F-43m AlAs containing 6.8×10²⁰ cm⁻³ of Ge_Al defects (3.12% of Al sites), periodic array of neutral dopants, at the undoped r2SCAN lattice, no spin-orbit coupling | DFT-r2SCAN (remark: not checked against measurements) | computed mean energy of the majority-spin Ge s level in the gap (above the valence band edge) 1.68 eV | computed bottom of the majority-spin Ge s level in the gap (above the valence band edge) 1.42 eV | computed top of the majority-spin Ge s level in the gap (above the valence band edge) 1.77 eV | filling of the majority-spin Ge s level in the gap 85 % | share on Ge of the majority-spin Ge s level in the gap 30 %
gas-phase dissociative electron attachment e⁻ + Pt(CO)2(NCMe) → Pt(CO)(NCMe)⁻ (rearranged) + CO, NCMe: acetonitrile | CCSD(T)//ωB97X-D3(BJ) (remark: not checked against measurements) | thermochemical threshold energy at 0 K 0.04 eV
amorphous Ga2O3, one Ar atom, at one cell's lowest site, centred 1.49 Å from the nearest atom of the undisturbed glass, closest contact Ar to O 2.67 Å | rev-vdW-DF2 on r2SCAN+rVV10 geometries (remark: not checked against measurements; a learned potential made the glass; bonds of the glass change) | solution energy (from the free gas, negative if bound) 1.59 eV
Ti(0001) (clean surface), C atom (in C3H7Si; bonded to 3 H and Si) of reacted SiMe3Cl (split into C3H7Si (on Ti), 2 × H (on Ti) and Cl (on Ti)), coverage 0.84 per nm² | RPBE ΔSCF on r2SCAN+rVV10 geometries (remark: not checked against measurements; other products may be lower) | core-level C 1s binding-energy shift (relative to C bonded to 3 H and Si in gaseous SiMe3Cl, after adding the adsorbate-free surface's work function) -1.35 eV
o-hafnium dioxide (space group Pca2$_1$, orthorhombic), carbon substitutional on oxygen, charge +3, at a 4-fold site of O, C1 symmetry | RPBE at r2SCAN's lattice | mean distance from C to 2 O neighbours (for the defect's C) 1.406 Å
reaction Sc(Me-amd)2* + H* → Sc(Me-amd)* + HMe-amd* on Sc/Si-terminated ScSi(010) (axes c < a < b), HMe-amd: N,N'-dimethylacetamidine, Me-amd: N,N'-dimethylacetamidinate | harmonic transition-state theory on RPBE//rev-vdW-DF2 (remark: the saddle is only one stage's, and another may be higher; DFT didn't follow the whole path) | log10 of the forward rate constant in s⁻¹ (200 °C, per site at unit coverages) -16.5 | log10 of the forward rate constant in s⁻¹ (300 °C, per site at unit coverages) -11.4 | log10 of the forward rate constant in s⁻¹ (400 °C, per site at unit coverages) -7.8 | log10 of the backward rate constant in s⁻¹ (300 °C, per site at unit coverages) 8.9
Rh(111) (clean), band of the C-C stretch of CH bonded to two C and Ru (the lower in wavenumber of 2 such; one mode per cell) at the reacting site after the step RuCp2 → Ru(C5H5)* + C5H5*, 1.0 nm² cell | DFT-PBEsol (remark: the product may have lower forms) | mean length of the stretching bonds 1.430 Å
tetragonal MgZnSe$_2$ (space group P$\bar{4}$m2, tetragonal), arsenic substitutional on magnesium, an ordered alloy, in the growth that favours it most, with chemical potentials relative to the elements of 0 eV for As and -2.72 eV for Mg | r2SCAN+rVV10 with HSE06 band edges (remark: not checked against measurements) | formation energy with Fermi level at valence band top (charge +2) -0.54 eV | formation energy with Fermi level at valence band top (charge +1) -0.18 eV | formation energy with Fermi level at valence band top (charge 0) 1.77 eV | formation energy with Fermi level at valence band top (charge -1) 4.25 eV | formation energy with Fermi level in mid gap 1.29 eV
Al$_2$O$_3$ on (0001) GaN, Ga atom (bonded to 3 N at 1.93 to 1.97 Å; 1.9 Å from the defect's centre; 1.7 Å into the GaN from the interface at the N face (000-1) of GaN) at an N vacancy (charge +1; 0.9 Å into the GaN from the interface at the N face (000-1) of GaN) in a stack | r2SCAN ΔSCF on HSE06 geometries (remark: atoms' shifts narrowly missed their lab check; one small model of the interface; the glass has partly ordered) | core-level Ga 2p binding-energy shift (relative to the same atom without the defect) 0.42 eV
wurtzite AlN with La replacing Al at the 180° domain wall on (10$\bar{1}$0), the zigzag inversion boundary IDB*, charge 0, one defect per 185 Å² of wall | r2SCAN+rVV10 | shortest bond of La (at its best place at the wall) 2.27 Å | Bader charge of La (at its best place at the wall) 1.80 e | shortest bond of La (in its preferred domain) 2.27 Å | Bader charge of La (in its preferred domain) 1.80 e
diffusion of the pair of substitutional O and a vacancy on N sites along the Σ11 (113)[1-10] symmetric tilt grain boundary in rock-salt TiN | DFT-PBEsol (remark: not checked against measurements) | segregation energy from the same defect in bulk TiN (negative if bound) -0.97 eV
interstitial Si near the interface of HfO2/SiO2 on Si(001), 2.6 Å into the amorphous SiO2 from interface 1, the upper (001) face of Si against SiO2, bonded to 2 O at charge +2, bonded to 1 O + 2 Si at charge -2, Fermi level at the VBM of Si, against Si | DFT-r2SCAN (remark: one site in one model; includes a wider rearrangement of the stack; the defect moves or rebonds away from this site; not checked against measurements) | formation energy (charge 0) 1.92 eV | formation energy (charge -1) 2.86 eV
amorphous mixed oxide of indium, gallium and zinc in the atomic proportions 1:3:2, Ga atom (bonded to 4 O; 3.30 Å from the defect) at an O vacancy with one H 3.8 Å away (charge -1; as H on metal; the missing O was bonded to 3 Ga; the metals nearest to the vacant site are Ga at 1.4 Å, In at 2.1 Å, Zn at 2.4 Å, Ga at 3.3 Å and Ga at 3.4 Å) | HSE06 on r2SCAN geometries (remark: such values missed their lab check; a learned potential made the glass; metals trap two of the electrons, and in HSE06 such forms are almost never as stable as charge +1) | quadrupole coupling C_Q of ⁷¹Ga -14.2 MHz
TaN (space group P-62m), dissolved Pt, rich limits set by the pure elements or spontaneous vacancies, ignoring other compounds | optB86b-vdW on r2SCAN geometries (remark: the same calculation in r2SCAN missed its lab check; may not be converged with the cell's size; this route is in doubt) | equilibrium activation energy of diffusion by Ta vacancies, from its most stable site (Ta-rich) 6.36 eV | equilibrium activation energy of diffusion by Ta vacancies, from its most stable site (N-rich) 3.68 eV
gaseous ZnCpMe, name: (cyclopentadienyl)(methyl)zinc | binary-encounter-Bethe (BEB) theory on G0W0 levels//ωB97X-D3(BJ) (remark: not checked against measurements) | electron energy at the peak of the ionization cross section 77 eV
Sn at the Rh/β-Si$_3$N$_4$ coincidence phase boundary, (111) plane of Rh against (0001) plane of β-Si$_3$N$_4$, one solute atom per 1.56 nm², matched at 25:3 surface cells, rotated by 30°, Si3N4 strained by 2% and 2% | RPBE (remark: not checked against measurements; an idealized interface, with no sites tried inside the Si3N4) | segregation energy from a substitutional site in bulk Rh (negative if bound) (most stable site) -0.56 eV
amorphous Ga-Zn oxide (Ga:Zn = 5:1), O atom (neighbours Ga at 1.81 Å (which has 4 O), Ga at 1.93 Å (5 O), Ga at 1.95 Å (5 O)), defect-free, quenched sample 2, 1 eV broadening, energy scale calibrated to ZnO's measured peak | r2SCAN with a full core hole (remark: not checked against measurements; a learned potential made the glass) | peak cross-section of the O K-edge absorption (1st of 4 peaks) 1.21 Mb | peak cross-section of the O K-edge absorption (2nd of 4 peaks) 0.94 Mb | peak cross-section of the O K-edge absorption (3rd of 4 peaks) 0.62 Mb | peak cross-section of the O K-edge absorption (4th of 4 peaks) 0.41 Mb
α-cristobalite SiO2(101) with 4.9 Si-CH3 per nm², recoil ejection of Si(CH3) from the surface, kick along the outward normal to the group Si(CH3) as a whole, which has 3 Si-O bonds to the surface and whose Si lies 2.42 Å below the highest atom, 1.63 nm² cell at 0 K | RPBE on r2SCAN geometries (remark: not checked against measurements) | frozen-atom removal energy (to take neutral Si(CH3) far away with every atom frozen) 14.79 eV
bixbyite indium sesquioxide (space group Ia$\bar{3}$, cubic), sodium substitutional on indium, on the In site with 6 O neighbours at a mean 2.19 Å, net spin 1 μB at charge +1 and 0 μB at charge 0 | DFT-HSE06 (remark: the same atoms are lower as another defect; the carrier changes its orbital on the way; such barriers missed their lab check, and real ones can be far lower) | classical capture barrier from the configuration-coordinate curves (electron capture at charge +1) 0.19 eV
amorphous Si2N2O with 1.7 NH2, 3.4 OH and 3.4 NH per nm², C atom (bonded to H, O and C, and to N of the surface) of intact adsorbed butanal, coverage 0.85 per nm² | PBEsol ΔSCF on r2SCAN+rVV10 geometries (remark: not checked against measurements; one small patch, and a learned potential made the glass; the surface is metastable, as it has a lower form) | core-level C 1s binding-energy shift (relative to C bonded to H, O and C in gaseous butanal) -1.17 eV
GaAs (gallium(III) arsenide), cobalt interstitial, charge +1, 2 unpaired electrons, no free-carrier scattering, 1e20 defects/cm³, 300 K, relaxation-time approximation | r2SCAN + T-matrix and Boltzmann transport (remark: this method missed its lab check on dopants that give free carriers; the defect's scattering is probably a little low; leaves out scattering by the defect's spin or reorientation) | phonon frequency (below which 50% of the heat is carried) 1.6 THz | phonon mean free path (below which 50% of the heat is carried) 200 nm
bare InP(110) surface, recoil ejection of In from the surface, kick along the outward normal to the In atom, which has 3 In-P bonds to the surface and lies 0.64 Å below the highest atom, 1.47 nm² cell at 0 K, one trajectory after a recoil of 6.812 eV | r2SCAN molecular dynamics | force pulling the In back (at 139.29 fs) 1.00 eV/Å | force pulling the In back (at 168.51 fs) 0.96 eV/Å | force pulling the In back (at 197.73 fs) 0.78 eV/Å | force pulling the In back (at 235.29 fs) 0.37 eV/Å
Si (elemental silicon), nickel-bismuth pair (Ni$_{i}$–Bi$_{Si}$), net spin 0 μB at charge +1 and 1 μB at charge 0 | DD-r2SCAN (remark: the pair isn't bound at some charges; such barriers missed their lab check, and real ones can be far lower) | Marcus capture barrier (electron capture at charge +1) 0.20 eV
initially bare rutile SnO2(110), after replacing 7.0 O per nm² by 2 F each, reaction O(surface) + F2(g) → 2 F(surface) + 1/2 O2(g), 1.29 nm² cell | RPBE//r2SCAN+rVV10 (remark: not checked against measurements; a rebuilt layer, which a real surface needn't reach; sensitive to the slab's thickness) | mean reaction energy (from zero up to this coverage) -3.93 eV